Computed values

DFT (LDA) run on Ag2STe2 [P-1], tellurium-site bismuth (next to 3 Ag and 1 Te), on 1 of 12 sublattice sites (remark: doubtful: it includes the strain energy of another functional's geometry) finished: substitution energy = 0.23 eV
HSE03 run on AlCoCu (100) surface [P2_1/m], 7.7-Å-thick slab (remark: doubtful: it includes the strain energy of another functional's geometry) finished: surface energy = 1.75 J/m2
WC run on Ag8Cu, thin film exposing the (100) face, ~9 Å slab cut parallel to {731} of the cubic parent structure, with Zn occupying the outermost Ag sites finished: density of states within about 0.2 eV of the Fermi level = 0.264 states/eV per atom
DFT (LDA) run on Al2BaGe2 (100) surface [I4/mmm], 4.3-Å-thick slab finished: theoretical band gap = 0.00 eV
DFT-HSE06 run on InNb2 [I4/mmm], niobium-site vanadium, on 1 of 18 sublattice sites finished: density of states within about 0.4 eV of the Fermi level = 0.564 states/eV per atom
DFT-PBEsol run on Cu4HfZn4 [I4/mmm], zinc-site lithium, on 1 of 12 sublattice sites finished: substitution energy = -0.11 eV
HSEsol run on FeNi4Pd [C2/m] finished: density of states within about 0.2 eV of the Fermi level = 0.270 states/eV per atom, spin polarisation near the Fermi level = -22.78 %, largest spin moment on one atom = 3.468 μB
DFT-HSE06 run on Pd20Te7 [R-3], palladium-site nickel (site 3 of 4), on 1 of 20 sublattice sites finished: density of states within about 0.4 eV of the Fermi level = 0.331 states/eV per atom
HSEsol run on S8Sn2TaZr [P2/m] finished: density of states within about 0.4 eV of the Fermi level = 0.183 states/eV per atom
DFT-HSE06 run on AlGaN4Sc2 [P2/m] finished: theoretical widest gap near the Fermi level = 2.287 eV, theoretical gap between filled and empty levels = 2.287 eV
rVV10 run on Mo2SeTe3 [Cm], 2D sheet, 3L (remark: doubtful) finished: electron affinity = 4.61 eV
DFT-r2SCAN run on AlFe2W (110) surface [P4/mmm], 16.1-Å-thick slab finished: density of states within about 0.2 eV of the Fermi level = 0.532 states/eV per atom
HSE12 run on Mg2SeTe [R3m] finished: theoretical band gap = 2.86 eV
DFT-r2SCAN run on RbGdTe4 [P4/nbm], Bi substituting for Te, 1 in 16 finished: theoretical gap between filled and empty levels = 0.000 eV
DFT-r2SCAN run on UOs2 [P63/mmc] finished: density of states within about 0.4 eV of the Fermi level = 1.580 states/eV per atom
DFT-r2SCAN run on GaO4Ta [Pnc2], neutral vacancy on the gallium sublattice, supercell size: 24 atoms finished: net spin moment of the cell = 3 μB, largest spin moment on one atom = 0.699 μB